First-principles data

Al3AsP2 (P3m1), Te substituting for P (site 1 of 2), 1 in 18
functional: SCAN
remark: doubtful
total magnetization of the cell: 0.249 μB
largest atomic spin magnetic moment: 0.005 μB